Computed values

crystal, system, method, ⟨La–O⟩ [Å], ⟨La–B⟩ [Å], intermolecular d_min(H···H) [Å], shortest intermolecular C···H distance [Å], shortest intermolecular B···H distance [Å]
solid La(C2H12B2N)3(thf) (C2H12B2N has SMILES [BH3-][N+]([BH3-])(C)C), "molecular crystal, space group Pca21, 8 formula units per primitive cell, hypothetical packing copied from the Nd analogue, an ordered model of a disordered crystal", rev-vdW-DF2, 2.547, 2.920, 1.95, 2.70, 2.91